Simulation summary

Co2CuAl, (001) film, about 8 Å thick (on the ordered crystal's own axes), with Zn for the outermost Al
functional: PBEsol
mean distance to the nearest neighbour: 2.416 Å
height between the outermost atoms: 6.763 Å
distance from a replaced site to the nearest atom of the rest of the film: 2.494 Å

CaBGeP, (100) slab, about 8 Å thick (on the ordered crystal's own axes), with Pb for the outermost Ge
functional: PBEsol
remark: doubtful
density of states within about 0.2 eV of the Fermi level: 0.504 states/eV per atom

metallic silver, (110) surface plane, 17.6 Å film
functional: PBE
density of states within about 0.2 eV of the Fermi level: 0.280 states/eV per atom

PtAu (space group P4/mmm), neutral Pt vacancy, 32-atom cell
functional: PW91
remark: doubtful
density of states within about 0.4 eV of the Fermi level: 0.780 states/eV per atom

TiSiO4 (space group Pmn21), (100) surface, 5.6 Å film
functional: PBE
remark: doubtful: it includes the strain energy of another functional's geometry
surface energy: 0.55 J/m2

Hf2ZrC3 (space group P-3m1)
functional: PBE
density of states within about 0.4 eV of the Fermi level: 0.142 states/eV per atom

β-tungsten diphosphide, (010) surface plane, 11.1 Å film
functional: PBE
surface energy: 1.43 J/m2

RbPbI3 (space group Pnma)
functional: HSE06@PBE
computed band gap: 3.04 eV

Li2HfO3 (space group C2/c), (010) surface, 8.9 Å film
functional: PBE
remark: doubtful: it includes the strain energy of another functional's geometry
surface energy: 2.49 J/m2

rutile ruthenia, neutral oxygen vacancy (V_O), 24-atom cell, O-rich
functional: SevenNet-0 (machine-learned potential)
formation energy: 3.17 eV

Si5C (space group C2/m), magnesium substitutional on silicon (Mg_Si) (site 1 of 5), 1 in 20
functional: PBE
density of states within about 0.4 eV of the Fermi level: 0.157 states/eV per atom

GeSiN2O (space group Cc), (010) surface plane, 8.5 Å film
functional: HSE06@PBE
computed smallest direct gap: 3.807 eV

C14 SrMg2 (space group P6_3/mmc), (10-10) surface plane, 5.6 Å film
functional: PBE
mean distance to the nearest neighbour: 3.271 Å
distance between the film's outermost nuclei: 3.924 Å
shortest distance between two atoms: 3.077 Å

CdZnGeS4 (space group Imma)
functional: PBEsol+D3
remark: doubtful: so small a gap may close between the k-points
computed band gap: 0.02 eV

TaAlCSi (space group R3m), Ag substituting for Al, 25% Ag
functional: MS2
density of states within about 0.4 eV of the Fermi level: 0.280 states/eV per atom

zirconium(IV) oxide (space group Pbcn), neutral zirconium interstitial (Zr_i), 24-atom cell, Zr-rich
functional: LDA
remark: doubtful: it includes the strain energy of another functional's geometry
formation energy: 1.90 eV

SrSO3 (space group P21/m)
functional: AM05
computed band gap: 4.38 eV

Si7C3Ge4 (space group R3m), P substituting for Ge (next to 4 Si), 25% P
functional: r2SCAN
density of states within about 0.4 eV of the Fermi level: 0.170 states/eV per atom

molybdenum tetraboride (space group Immm), (110) surface plane, 7.6 Å film
functional: PBEsol
work function: 5.10 eV

Cu2Sb (space group P4/nmm), Fe substituting for Cu (12-fold site), 1 in 16
functional: r2SCAN
remark: doubtful: it includes the strain energy of another functional's geometry
substitution energy: 0.40 eV

calcium dichloride (space group R-3m), bromine substitutional on chlorine (Br_Cl), 1 in 32
functional: r2SCAN+D3(BJ)
lattice constant a: 4.111 Å
lattice constant c: 16.91 Å
mean distance from the doped site to its 3 nearest neighbours: 2.882 Å
change in volume per atom: 0.621 %

BaCo2As2 (space group I4/mmm), (101) surface plane, 3.7 Å film
functional: PW91
net magnetic moment: 0.38 μB/atom

GeSi4C5 (space group P3m1), gallium substitutional on silicon (Ga_Si) (site 2 of 4), 1 in 16
functional: r2SCAN+rVV10+SOC
remark: doubtful
substitution energy: 2.42 eV

2H-carborundum (space group P6_3mc), (10-10) surface plane, 5.4 Å film, hydrogen-capped
functional: RPBE
electron affinity: 1.51 eV